Calculated properties

* monoclinic Pd3Bi2Sb2 (C2/m, no. 12): r2SCAN number of 5s electrons per antimony atom in filled states 1.8, E_F-referenced center of mass of the occupied Sb 5s partial DOS -9.36 eV, number of 5p electrons per antimony atom in filled states 3.2, E_F-referenced center of mass of the occupied Sb 5p partial DOS -3.43 eV
* tetragonal Sr5Ag2In (I4/mcm, no. 140): r2SCAN number of 4d electrons per silver atom in filled states 9.9, E_F-referenced center of mass of the occupied Ag 4d partial DOS -5.07 eV, number of 5s electrons per indium atom in filled states 1.7, E_F-referenced center of mass of the occupied In 5s partial DOS -5.15 eV, number of 5p electrons per indium atom in filled states 3.6, E_F-referenced center of mass of the occupied In 5p partial DOS -1.02 eV
* ScNiRuZn (F-43m): r2SCAN number of 3d electrons per scandium atom in filled states 2.0, E_F-referenced center of mass of the occupied Sc 3d partial DOS -2.17 eV, number of 3d electrons per nickel atom in filled states 8.9, E_F-referenced center of mass of the occupied Ni 3d partial DOS -1.67 eV, number of 4d electrons per ruthenium atom in filled states 7.8, E_F-referenced center of mass of the occupied Ru 4d partial DOS -1.63 eV
* orthorhombic Y5Pd2Al4 (Pbam, no. 55): r2SCAN number of 4d electrons per yttrium atom in filled states 2.1, E_F-referenced center of mass of the occupied Y 4d partial DOS -2.14 eV, number of 4d electrons per palladium atom in filled states 9.2, E_F-referenced center of mass of the occupied Pd 4d partial DOS -3.77 eV, number of 3p electrons per aluminum atom in filled states 2.3, E_F-referenced center of mass of the occupied Al 3p partial DOS -2.02 eV
* CaNb2O6 (C2/m): r2SCAN number of 4d electrons per niobium atom in filled states 2.5, normalized first moment of the occupied Nb 4d projected density of states about the VBM -3.09 eV, number of 2p electrons per oxygen atom in filled states 4.9, normalized first moment of the occupied O 2p projected density of states about the VBM -1.77 eV
* triclinic Cs2CuFe3F12 (P-1, no. 2): r2SCAN+U number of 2p electrons per fluorine atom in filled states 5.7, normalized first moment of the occupied F 2p projected density of states about the VBM -5.32 eV
* La2MnIr4P3 (P-4m2): r2SCAN number of 5d electrons per iridium atom in filled states 7.9, E_F-referenced center of mass of the occupied Ir 5d partial DOS -3.62 eV, number of 3p electrons per phosphorus atom in filled states 3.5, E_F-referenced center of mass of the occupied P 3p partial DOS -5.27 eV
* tetragonal Sr2Rh3CuSb4 (P-4m2, no. 115): r2SCAN number of 5p electrons per antimony atom in filled states 3.7, E_F-referenced center of mass of the occupied Sb 5p partial DOS -3.49 eV
* cubic Rb3Hg4F12 (Im-3, no. 204): r2SCAN number of 4p electrons per rubidium atom in filled states 6.0, E_F-referenced center of mass of the occupied Rb 4p partial DOS -8.42 eV, number of 5d electrons per mercury atom in filled states 9.8, E_F-referenced center of mass of the occupied Hg 5d partial DOS -4.58 eV, number of 2p electrons per fluorine atom in filled states 5.7, E_F-referenced center of mass of the occupied F 2p partial DOS -2.77 eV
* rhombohedral Ba6Ca7 (R-3m, no. 166): r2SCAN number of 5p electrons per barium atom in filled states 6.0, E_F-referenced center of mass of the occupied Ba 5p partial DOS -14.72 eV
* monoclinic Ba6ZnRu2O12 (C2/m, no. 12): r2SCAN number of 2p electrons per oxygen atom in filled states 5.2, normalized first moment of the occupied O 2p projected density of states about the VBM -2.23 eV
* orthorhombic La4Mg5Sn6 (Cmc21, no. 36): r2SCAN number of 5d electrons per lanthanum atom in filled states 2.1, E_F-referenced center of mass of the occupied La 5d partial DOS -2.08 eV, number of 4f electrons per lanthanum atom in filled states 0.1, E_F-referenced center of mass of the occupied La 4f partial DOS -1.26 eV, number of 5s electrons per tin atom in filled states 1.5, E_F-referenced center of mass of the occupied Sn 5s partial DOS -7.41 eV
* orthorhombic La3Ir4P4 (Immm, no. 71): r2SCAN number of 5d electrons per lanthanum atom in filled states 2.2, E_F-referenced center of mass of the occupied La 5d partial DOS -3.26 eV, number of 4f electrons per lanthanum atom in filled states 0.2, E_F-referenced center of mass of the occupied La 4f partial DOS -2.13 eV, number of 5d electrons per iridium atom in filled states 7.9, E_F-referenced center of mass of the occupied Ir 5d partial DOS -3.28 eV
* tetragonal Ca5AuZn2 (I4/mcm, no. 140): r2SCAN number of 5d electrons per gold atom in filled states 9.9, E_F-referenced center of mass of the occupied Au 5d partial DOS -4.59 eV, number of 3d electrons per zinc atom in filled states 10, E_F-referenced center of mass of the occupied Zn 3d partial DOS -7.38 eV
* monoclinic Ag2MnF8 (C2/m, no. 12): r2SCAN+U number of 4d electrons per silver atom in filled states 9.3, normalized first moment of the occupied Ag 4d projected density of states about the VBM -2.25 eV, number of 3d electrons per manganese atom in filled states 4.6, normalized first moment of the occupied Mn 3d projected density of states about the VBM -4.42 eV, number of 2p electrons per fluorine atom in filled states 5.6, normalized first moment of the occupied F 2p projected density of states about the VBM -3.16 eV
* tetragonal Cr2NiRh9 (P4/mmm, no. 123): r2SCAN number of 3d electrons per chromium atom in filled states 4.9, E_F-referenced center of mass of the occupied Cr 3d partial DOS -2.37 eV, number of 3d electrons per nickel atom in filled states 8.7, E_F-referenced center of mass of the occupied Ni 3d partial DOS -2.14 eV, number of 4d electrons per rhodium atom in filled states 8.2, E_F-referenced center of mass of the occupied Rh 4d partial DOS -3.10 eV
* orthorhombic Sr6PdAg5 (Cmmm, no. 65): r2SCAN number of 4d electrons per palladium atom in filled states 9.7, E_F-referenced center of mass of the occupied Pd 4d partial DOS -2.55 eV, number of 4d electrons per silver atom in filled states 9.9, E_F-referenced center of mass of the occupied Ag 4d partial DOS -5.00 eV
* orthorhombic HgCdS2 (Pna21, no. 33): r2SCAN+rVV10 number of 5d electrons per mercury atom in filled states 10, normalized first moment of the occupied Hg 5d projected density of states about the VBM -6.24 eV, number of 4d electrons per cadmium atom in filled states 10, normalized first moment of the occupied Cd 4d projected density of states about the VBM -7.85 eV, number of 3p electrons per sulfur atom in filled states 5.1, normalized first moment of the occupied S 3p projected density of states about the VBM -2.37 eV
* hexagonal HfTiSn (P-62m, no. 189): r2SCAN number of 5p electrons per tin atom in filled states 3.2, E_F-referenced center of mass of the occupied Sn 5p partial DOS -2.91 eV
* hexagonal VNi6Cu2 (P-62m, no. 189): r2SCAN number of 3d electrons per vanadium atom in filled states 4.0, E_F-referenced center of mass of the occupied V 3d partial DOS -2.73 eV, number of 3d electrons per nickel atom in filled states 8.9, E_F-referenced center of mass of the occupied Ni 3d partial DOS -1.89 eV, number of 3d electrons per copper atom in filled states 9.7, E_F-referenced center of mass of the occupied Cu 3d partial DOS -2.96 eV
* triclinic Lu2Te5O13 (P-1, no. 2): r2SCAN+rVV10 number of 5d electrons per lutetium atom in filled states 1.2, normalized first moment of the occupied Lu 5d projected density of states about the VBM -3.46 eV, number of 4f electrons per lutetium atom in filled states 14, normalized first moment of the occupied Lu 4f projected density of states about the VBM -2.08 eV, number of 5s electrons per tellurium atom in filled states 1.4, normalized first moment of the occupied Te 5s projected density of states about the VBM -8.10 eV
* monoclinic Sr2CaYS4 (P2/m, no. 10): r2SCAN number of 4d electrons per yttrium atom in filled states 2.0, number of 3p electrons per sulfur atom in filled states 5.2, E_F-referenced center of mass of the occupied S 3p partial DOS -4.69 eV
* monoclinic CsCd2ScBr8 (C2/m, no. 12): r2SCAN+rVV10 number of 5p electrons per cesium atom in filled states 6.0, normalized first moment of the occupied Cs 5p projected density of states about the VBM -6.74 eV, number of 4d electrons per cadmium atom in filled states 10, normalized first moment of the occupied Cd 4d projected density of states about the VBM -7.49 eV, number of 3d electrons per scandium atom in filled states 1.5, number of 4p electrons per bromine atom in filled states 5.6
* triclinic C4H6O2S4 (P-1, no. 2): r2SCAN+rVV10 number of 3p electrons per sulfur atom in filled states 3.9, normalized first moment of the occupied S 3p projected density of states about the VBM -2.78 eV
* La6Ge2Te3Se (C2/m): r2SCAN+rVV10 number of 5d electrons per lanthanum atom in filled states 2.0, E_F-referenced center of mass of the occupied La 5d partial DOS -2.67 eV, number of 4f electrons per lanthanum atom in filled states 0.2, E_F-referenced center of mass of the occupied La 4f partial DOS -1.99 eV, number of 4s electrons per germanium atom in filled states 1.3, E_F-referenced center of mass of the occupied Ge 4s partial DOS -7.65 eV
* tetragonal W2CrMn5B2 (P4/mbm, no. 127): r2SCAN number of 5d electrons per tungsten atom in filled states 5.0, E_F-referenced center of mass of the occupied W 5d partial DOS -3.00 eV, number of 3d electrons per chromium atom in filled states 5.1, E_F-referenced center of mass of the occupied Cr 3d partial DOS -2.68 eV, number of 3d electrons per manganese atom in filled states 5.8, E_F-referenced center of mass of the occupied Mn 3d partial DOS -2.58 eV
* HoNiGe (Pnma): r2SCAN number of 4p electrons per germanium atom in filled states 3.2, E_F-referenced center of mass of the occupied Ge 4p partial DOS -2.87 eV
* orthorhombic LaMg4Pd (Pmma, no. 51): r2SCAN number of 5d electrons per lanthanum atom in filled states 2.8, E_F-referenced center of mass of the occupied La 5d partial DOS -1.31 eV, number of 4f electrons per lanthanum atom in filled states 0.1, E_F-referenced center of mass of the occupied La 4f partial DOS -1.13 eV, number of 4d electrons per palladium atom in filled states 9.6, E_F-referenced center of mass of the occupied Pd 4d partial DOS -3.41 eV
* triclinic LiLaW2O8 (P-1, no. 2): r2SCAN number of 5d electrons per lanthanum atom in filled states 1.0, normalized first moment of the occupied La 5d projected density of states about the VBM -2.74 eV, number of 4f electrons per lanthanum atom in filled states 0.2, normalized first moment of the occupied La 4f projected density of states about the VBM -1.69 eV, number of 5d electrons per tungsten atom in filled states 3.1, normalized first moment of the occupied W 5d projected density of states about the VBM -3.73 eV
* monoclinic NaTl3U2Te6 (C2/m, no. 12): r2SCAN+rVV10 number of 6s electrons per thallium atom in filled states 1.9, E_F-referenced center of mass of the occupied Tl 6s partial DOS -4.94 eV, number of 6p electrons per thallium atom in filled states 1.1, number of 6d electrons per uranium atom in filled states 2.5, number of 5f electrons per uranium atom in filled states 2.9, E_F-referenced center of mass of the occupied U 5f partial DOS -0.77 eV
* rhombohedral BaAg6In12 (R-3m, no. 166): r2SCAN number of 5p electrons per barium atom in filled states 6.0, E_F-referenced center of mass of the occupied Ba 5p partial DOS -14.69 eV, number of 4d electrons per silver atom in filled states 9.7, E_F-referenced center of mass of the occupied Ag 4d partial DOS -5.49 eV, number of 5s electrons per indium atom in filled states 1.3, E_F-referenced center of mass of the occupied In 5s partial DOS -5.36 eV
* CeYTe6 (Amm2): r2SCAN+rVV10 number of 5p electrons per tellurium atom in filled states 4.2, E_F-referenced center of mass of the occupied Te 5p partial DOS -2.78 eV